1. amorphous SiO₂ with 4.1 OH per 100 Å² of surface, reaction [C5H9O2]* + Mo(CO)6 → [C5H9O2]Mo(CO)5* + CO at a full inhibitor layer of pivalic acid (bound by tBuCOOH + OH* → C5H9O2* + H2O; 2.8 per nm²), in-plane cell area 1.45 nm², pressure of the gas 10 Pa: transition-state theory on ωB97M-V//r2SCAN+rVV10 (remark: not checked against measurements; one patch of a glass that a learned potential made; the slab has a lower form; with estimated vibrations) log10 of the net turnover frequency in s⁻¹ at 150 °C, neglecting competing reactions -10.3, log10 of the net turnover frequency in s⁻¹ at 250 °C, neglecting competing reactions -8.3, log10 of the net turnover frequency in s⁻¹ at 350 °C, neglecting competing reactions -6.9